Compound  Case  Theory  Remark  Sole stable charge state within the In0.5Ga0.5As band gap [e]
an O vacancy near the interface of Al2O3 on In0.5Ga0.5As(110)  3.3 Å into the amorphous Al2O3 from interface 2, the lower (110) face of In0.5Ga0.5As against Al2O3, at a site bonded to 3 Al  HISS  one site in one model; shallow levels aren't counted  0.00